| Compound | Case | Method | Remark | Vibrational frequency in the harmonic approximation [cm-1] |
|---|---|---|---|---|
| a-SiO$_{2}$ surface at a coverage of 4.1 OH/nm² | band of the O-H stretch of weakly hydrogen-bonded OH bonded to Si (one mode per cell) at the reacting site before the step O-H* + O-Ru(C5H5)* → (O)2Ru* + CpH (earlier: RuCp2 binds at O-H and loses Cp as CpH), cell area 1.5 nm² | GGA-PBEsol | such values missed their lab check in r2SCAN+rVV10; one small patch, and a learned potential made the glass | 3616 |